Calculated properties

MoPt2 (#71), under uniaxial strain of -1.5% in the [100] direction by MEAM (force field) (remark: without LO-TO splitting) -> maximum zone-center phonon frequency (no LO-TO splitting) 203 cm-1
Sc2CdO4 (#160) by DFT (r2SCAN) -> formation energy -2.99 eV per atom
MgCd3S3Se (P3m1), +1.2% biaxial strain in the (0001) plane by PET-MAD-S 1.6 (machine-learned potential) -> mean atomic volume 25.8 Å3/atom
Ca3Sc2Os (#123) by hybrid DFT (HSE06) (remark: without LO-TO splitting) -> maximum zone-center phonon frequency (no LO-TO splitting) 312 cm-1